DFT results

With r2SCAN, we obtain for CuIr3Hf4 (space group #25) a partial DOS of Hf 5d states at EF per eV and Hf atom of 0.68, a partial DOS of Ir 5d states at EF per eV and Ir atom of 0.20 and a partial DOS of Cu 3d states at EF per eV and Cu atom of 0.067.
With r2SCAN, we obtain for AlRhRuZr (space group #216) a partial DOS of Zr 4d states at EF per eV and Zr atom of 0.027, a partial DOS of Ru 4d states at EF per eV and Ru atom of 0.074, a partial DOS of Rh 4d states at EF per eV and Rh atom of 0.058 and a partial DOS of Al 3p states at EF per eV and Al atom of 0.018.
With r2SCAN, we obtain for Zr3TcZn2 (space group P4/mmm) a partial DOS of Zr 4d states at EF per eV and Zr atom of 0.72, a partial DOS of Tc 4d states at EF per eV and Tc atom of 0.34 and a partial DOS of Zn 3d states at EF per eV and Zn atom of 0.014.
With r2SCAN, we obtain for YScZn (space group P63/mmc) a partial DOS of Y 4d states at EF per eV and Y atom of 0.26, a partial DOS of Sc 3d states at EF per eV and Sc atom of 0.28 and a partial DOS of Zn 3d states at EF per eV and Zn atom of 0.006.
Calculations on In4BiAgSe8 (space group #160) with r²SCAN+rVV10 yield a partial DOS of Ag 4d states at EF per eV and Ag atom of 0.012, a partial DOS of Bi 6s states at EF per eV and Bi atom of 0.042, a partial DOS of Bi 6p states at EF per eV and Bi atom of 0.005, a partial DOS of In 5s states at EF per eV and In atom of 0.002, a partial DOS of In 5p states at EF per eV and In atom of 0.002 and a partial DOS of Se 4p states at EF per eV and Se atom of 0.036.
With r2SCAN, we obtain for In3BaGe (space group #107) a partial DOS of Ba 5d states at EF per eV and Ba atom of 0.21, a partial DOS of In 5s states at EF per eV and In atom of 0.054, a partial DOS of In 5p states at EF per eV and In atom of 0.17, a partial DOS of Ge 4s states at EF per eV and Ge atom of 0.059 and a partial DOS of Ge 4p states at EF per eV and Ge atom of 0.15.
Calculations on Ca2Pt2Cu (space group C2/c) with r2SCAN yield a partial DOS of Ca 3d states at EF per eV and Ca atom of 0.20, a partial DOS of Pt 5d states at EF per eV and Pt atom of 0.16 and a partial DOS of Cu 3d states at EF per eV and Cu atom of 0.11.
With r2SCAN, we obtain for Nb12InAl3 (space group Pmmm) a partial DOS of Nb 4d states at EF per eV and Nb atom of 1.44, a partial DOS of In 5s states at EF per eV and In atom of 0.037, a partial DOS of In 5p states at EF per eV and In atom of 0.48 and a partial DOS of Al 3p states at EF per eV and Al atom of 0.42.
With r²SCAN+rVV10, we obtain for ZnFrSbTe3 (space group #63) a partial DOS of Zn 3d states at EF per eV and Zn atom of 0.00, a partial DOS of Sb 5s states at EF per eV and Sb atom of 0.014, a partial DOS of Sb 5p states at EF per eV and Sb atom of 0.036, a partial DOS of Te 5s states at EF per eV and Te atom of 0.001 and a partial DOS of Te 5p states at EF per eV and Te atom of 0.020.
Calculations on CoPd5Cu6 (space group Immm) with r2SCAN yield a partial DOS of Co 3d states at EF per eV and Co atom of 0.53, a partial DOS of Pd 4d states at EF per eV and Pd atom of 0.17 and a partial DOS of Cu 3d states at EF per eV and Cu atom of 0.14.
Calculations on Ni2Y6Ge (space group #71) with r2SCAN yield a partial DOS of Y 4d states at EF per eV and Y atom of 0.95, a partial DOS of Ni 3d states at EF per eV and Ni atom of 0.54, a partial DOS of Ge 4s states at EF per eV and Ge atom of 0.030 and a partial DOS of Ge 4p states at EF per eV and Ge atom of 0.28.
With r2SCAN, we obtain for CdPt2Si (space group #59) a partial DOS of Pt 5d states at EF per eV and Pt atom of 0.17, a partial DOS of Cd 4d states at EF per eV and Cd atom of 0.007 and a partial DOS of Si 3p states at EF per eV and Si atom of 0.32.